We ran r2SCAN meta-GGA on K<sub>2</sub>BaAcF<sub>8</sub> [#119] and found that its plasma frequency is 0.53 eV, its v<sub>F</sub>,rms is 0.35 ×10⁵ m/s, its interconnect figure of merit ρλ is 67.6 ×10⁻¹⁶ Ω m², its minimum plasma energy ħω_p is 0.41 eV, its largest principal value of ω<sub>p</sub> is 0.58 eV and its electrical resistivity times electron mean free path (ρ·λ) for transport along the best axis is 57.5 ×10⁻¹⁶ Ω m².